First-principles data

oxygen vacancy near the a-HfO2/a-InGa3Zn2O8 interface, 0.7 Å into the amorphous InGa3Zn2O8 from interface 1, total charge 0, reaction: the O vacancy + H2 → 2 H on its cations
functional: r2SCAN
remark: one path at one site in one model; an end point may not be fully relaxed; more than one step, with one saddle converged; the products have a lower arrangement; not checked against measurements
reverse barrier: 0.41 eV

clean Si(100)-p(2×2) with buckled dimers, C atom (bonded to 2 H, O and C; C-O 1.50 Å, C-C 1.50 Å) of intact adsorbed Si(OEt)4, surface coverage 0.85 nm⁻²
functional: r2SCAN ΔSCF on r2SCAN+rVV10 geometries
remark: not checked against measurements; at best metastable, as a reacted form is lower
initial-state part of the C 1s shift (relative to C bonded to 2 H, O and C in gaseous Si(OEt)4): 1.99 eV

amorphous ternary oxide containing indium and gallium in a mole ratio of 1 to 1, O atom (bonded to 2 In and 2 Ga; 2.99 Å from the defect) at an O vacancy holding one H (charge +1; as H on metal; the missing O was bonded to 2 In and 2 Ga; nearest metals In at 2.2 Å, Ga at 2.4 Å, Ga at 2.4 Å, In at 2.8 Å and Ga at 3.4 Å)
functional: HSE06 on r2SCAN geometries
remark: such values missed their lab check; a learned potential made the glass
quadrupole coupling C_Q of ¹⁷O: 3.86 MHz

clean (111) facet of Cu, SiH2I2 adsorbed on a full inhibitor layer of butanethiol (bound by BuSH → C4H9S* + ½ H2; 6.1 per nm²), 1.48 nm² surface unit cell, gas-phase pressure of 10 Pa
functional: transition-state theory on rev-vdW-DF2//r2SCAN+rVV10
remark: not checked against measurements; with estimated vibrations
log10 of the equilibrium fractional coverage by the intact molecule, ignoring reactions (400 °C): -11.7

Pca2₁ HfO2, (111) thin film, -2% biaxial misfit strain, collective polarization reversal passing through the tetragonal structure
functional: r2SCAN
remark: not checked against measurements
switching barrier: 64.4 meV per formula unit
spontaneous polarization (half the charge switched along c): 56.1 μC/cm²

wurtzite-structure GaN with 16.7% of its cation sites occupied by In, fully relaxed, single Ga40In8N48 SQS
functional: LDA
remark: not checked against measurements
longitudinal sound speed along c at open circuit: 7.61 km/s

wurtzite GaN doped with Sc (50% of all cation sites), with the dopants restricted to alternating c-planes, single-domain configuration, supercell of Ga24Sc24N48, σ_ij = 0 for all components
functional: r2SCAN+rVV10
clamped-ion piezoelectric constant e33: -0.90 C/m²
internal-strain part of the piezoelectric constant e33: 2.54 C/m²
clamped-ion elastic constant C33: 309 GPa

H2O(ads) → OH(ads) + H(ads) on Al3Sc(111) with mixed Al/Sc termination
functional: optB88-vdW//rev-vdW-DF2
remark: not checked against measurements
reaction energy (each species adsorbed separately): -1.26 eV